Computed values

## VNb$_{8}$ [I4/mmm, no. 139]
DFT (PBEsol) results
bulk elastic modulus: 182 GPa